DFT results

- Ag6GeSO8 in I41/amd, -0.5% biaxial strain in the (001) plane: DFT-HSE06 calculated energy band gap 0.81 eV
- C$_4$H$_{10}$N$_2$S$_4$ in P2$_1$/c, monoclinic, at p = 6 GPa: rVV10 (remark: doubtful: the k-mesh, or the interpolation on it, may be too coarse) cell volume per atom 9.2 A^3/atom
- CV$_2$ in P$\bar{3}$m1, trigonal: SevenNet-0 (machine-learned potential) C$_{44}$ 78.34 GPa, Poisson's ratio (Hill) 0.340, v$_L$ (polycrystal) 7.394 km s⁻¹, polycrystalline transverse sound velocity 3.641 km s⁻¹, θ$_D$^el 547.4 K; vs measured: CV2 (phase not stated): Debye temperature = 490 K (calorimetric, low-temperature specific heat)
- Al$_4$RhCo$_3$ in Im$\bar{3}$m, cubic: DFT-PBEsol B$_0$ 197 GPa
- ZnRbCO$_3$F in P$\bar{6}$m2, hexagonal: HSE06@PBE calculated energy band gap 2.75 eV
- MgY2Ni4Si3 in P-4m2, +1.5% biaxial strain in the (110) plane: HSE12 calculated energy band gap 0.00 eV
- TiNbRh6Ga4 in Cmmm: DFT-PBEsol E$_{form}$ -0.70 eV per atom
- Sn5Ge3O8 in P4mm, +0.75% biaxial strain in the (001) plane: rev-vdW-DF2 cell volume per atom 16.7 A^3/atom